Computed values

gaseous MoCp(OH)2, name: (cyclopentadienyl)dihydroxomolybdenum / B2GP-PLYP-D3(BJ)//ωB97X-D3(BJ) (remark: not checked against measurements; a ground state's spin is unsure) / vertical ionization potential 6.32 eV / adiabatic IP 6.08 eV / vertical first electron affinity 0.20 eV / adiabatic electron affinity 0.86 eV
gaseous CF3Cl, name: chlorotrifluoromethane / PBE0-D3(BJ)//ωB97X-D3(BJ) / vertical ionization potential 12.86 eV / adiabatic IP 12.20 eV